Calculated properties

Calculations on Al₂GaYN₄ (C2/m) (with the lattice vectors of InGaAl₂N₄) with TASK yield a hole mass (harmonic mean over directions) of 0.570 m_e.